Simulation summary

At the PBEsol level, Na2 O6 Sn1 W1 (R-3) ((0001) biaxial strain, ε = +1.5%) shows a strain energy per atom of 4.139 meV per atom and an average in-plane stress (tensile positive) of 3.934 GPa.
At the PBEsol level, I1 Na1 Si1 Sr2 (P4mm) (shear strain of +2.25% between the [100] and [001] directions) shows a strain energy per atom of 0.126 meV per atom and a shear stress of 0.045 GPa.
According to MACE-MPA-0 (machine-learned potential), Ca2 Ge2 Mg1 Pb1 (P-4m2) (+2.4% biaxial (110) strain at constant perpendicular cell length) has a strain energy per atom of 8.240 meV per atom and an average in-plane stress (tensile positive) of 1.802 GPa.
According to GFN1-xTB (tight binding), Ge5 Si2 Sn3 (R3m) (+0.8% [0001] uniaxial strain) has a strain energy per atom of 0.510 meV per atom and a tension-positive uniaxial stress of 0.736 GPa.
According to PBEsol+D3, Bi2 O2 Se1 (I4/mmm) ((110) biaxial strain, ε = +1.6%) (remark: doubtful: it includes the strain energy of another functional's geometry) has a strain energy per atom of 9.366 meV per atom.
At the CHGNet 0.3.0 (machine-learned potential) level, Li2SrSnS4 (I-42m) (-1.2% uniaxial strain along [100]) shows a strain energy per atom of 0.326 meV per atom and a tension-positive uniaxial stress of -0.370 GPa.
At the MACE-MPA-0+D3(BJ) (machine-learned potential) level, Br1 N1 Zn2 (Pnma) ((100) biaxial strain, ε = +2.4%) shows a strain energy per atom of 5.488 meV per atom and an average in-plane stress (tensile positive) of 1.982 GPa.
At the PBE level, Ag1 In2 (R3m) (-0.75% [11-20] uniaxial strain) (remark: doubtful) shows a strain energy per atom of -0.021 meV per atom.
According to SevenNet-l3i5 (machine-learned potential), HfNbTi2O8 (Cm) (+1.5% biaxial strain in the (001) plane) has a strain energy per atom of 5.013 meV per atom and an average in-plane stress (tensile positive) of 3.889 GPa.
According to MACE-MPA-0 (machine-learned potential), Ti5Al2C3 (R-3m) (+1% biaxial strain in the (0001) plane) has a strain energy per atom of 2.966 meV per atom and an average in-plane stress (tensile positive) of 3.551 GPa.
According to PET-OMat-S (machine-learned potential), NbMnN (I41md) (+2% biaxial strain in the (001) plane, other dimensions held) has a strain energy per atom of 15.07 meV per atom and an average in-plane stress (tensile positive) of 9.221 GPa.
At the rigid-ion Morse (force field) level, O3 Sr1 Zr1 (Imma) ((001) biaxial strain, ε = -0.8%) shows a strain energy per atom of 1.674 meV per atom and an average in-plane stress (tensile positive) of -2.402 GPa.